Calculated properties

rMS-RPBEl predicts that Mg6Ag2Pd in P-3m1 has a cell volume per atom of 19.2 Å^3/atom.
PBEsol gives Cu2ZrSe3 in C2/m a cell volume per atom of 20.3 Å^3/atom.